We ran GW (G0W0@PBE) on AlN in P-6m2, hexagonal and found that its theoretical bandgap energy is 2.84 eV. Experiment gives AlN (P63mc) a band gap of 6.28 eV.
We ran PBEsol on ZrTa7C8 in I4/mmm, tetragonal and found that its theoretical bandgap energy is 0.00 eV.